DFT results

At the optB88-vdW level, Si incorporated on the Sb sublattice (next to 3 Ag) in Ba2AgAuSb2 in P-6m2, #187 (on 1 of 8 sublattice sites) shows a substitution energy of 1.5 eV. According to rVV10, As incorporated on the S sublattice (site 5 of 5) in Zr4S5SeTe2 in Pm, #6 (on 1 of 15 sublattice sites) has a density of states within about 0.4 eV of the Fermi level of 0.181 states/eV per atom. According to DFT-r2SCAN, the (001) surface of LaPdIn2 in Cmcm, #63 (d_slab = 7.5 Å) has a density of states within about 0.2 eV of the Fermi level of 0.769 states/eV per atom. Measurements on CeCu2In (Fm-3m) find an ordered moment of 0.1 μB (for Ce). At the DFT-r2SCAN level, CeCu2In in Fm-3m, #225 shows a density of states within about 0.2 eV of the Fermi level of 1.288 states/eV per atom, a mean Fermi velocity of 1.910 10⁵ m/s, a spin polarisation near the Fermi level of 58.41 % and a largest spin moment on one atom of 0.387 μB. At the DFT-r2SCAN level, Al8As3PSb4 in C2 shows a formation energy of -0.4 eV per atom. According to MACE-MPA-0+D3(BJ) (machine-learned potential), Cs2MgBr3Cl in Immm has a formation energy of -2.0 eV per atom. According to DFT-r2SCAN, a thin film exposing the (010) face of BaIr2Sn2 (slab thickness of about 12 Å, indexed in the ordered cell, Sn atoms nearest the surface replaced with Ge) has a work function of 3.7 eV. At the DFT (LDA) level, a neutral S-on-P antisite in Sc4Sb2PS in P2/m, #10 (vs. pure elements, 32 atoms/cell) (remark: doubtful: it includes the strain energy of another functional's geometry) shows a formation energy of -0.9 eV. At the DFT-PBEsol level, the (100) surface of NaOsO3 in Pnma (5.4 Å film) shows a density of states within about 0.4 eV of the Fermi level of 0.627 states/eV per atom. At the DFT-HSE06 level, the (110) surface of Pt3Ni7 in Pmm2, #25 (d_slab = 4.2 Å) shows a theoretical band gap of 0.0 eV. According to N12, Ba2F2BrI in P4mm, #99 has a theoretical widest gap near the Fermi level of 4.420 eV and a theoretical gap between filled and empty levels of 4.420 eV. At the DFT-HSE06 level, the (110) surface of Sc4AuGa3 in P4/mmm, #123 (d_slab = 11.8 Å) shows a density of states within about 0.2 eV of the Fermi level of 0.500 states/eV per atom. At the DFT-r2SCAN level, a neutral F vacancy (site 5 of 8) in CaZn3F8 in Cm (36-atom cell) shows a theoretical widest gap near the Fermi level of 4.319 eV and a theoretical gap between filled and empty levels of 0.000 eV. At the r²SCAN+rVV10 level, AlSiSe in C2/m, #12 shows a lattice constant a of 6.582 Å, a lattice constant b of 3.802 Å, a lattice constant c of 11.43 Å, a density of 3.172 g/cm³, a mean distance to the nearest neighbour of 2.406 Å and a mean distance from Se to its 3 nearest neighbours of 2.454 Å. According to DFT-HSE06, the (11-20) surface of NiTeS2 in R-3m, #166 (d_slab = 3.4 Å) has a density of states within about 0.2 eV of the Fermi level of 0.522 states/eV per atom. At the DFT-PBEsol level, a thin film exposing the (10-11) face of hafnium diboride (around 15 angstroms thick, outermost hafnium swapped out for vanadium) shows a theoretical band gap of 0.0 eV.